We ran LAK on r2SCAN geometries on an O atom (bonded to 1 Ga and 3 Zn; 3.20 Å from the defect) at an O vacancy (charge 0; the missing O was bonded to 1 Ga and 2 Zn; nearest metals Zn at 1.4 Å, Zn at 1.6 Å, Ga at 1.6 Å, Zn at 3.5 Å and Ga at 3.6 Å) in amorphous InGaZnO4 of low density (5.24 g/cm³) (remark: such values missed their lab check; a learned potential made the glass) and found that its ¹⁷O quadrupole coupling constant (C_Q) is -1.82 MHz.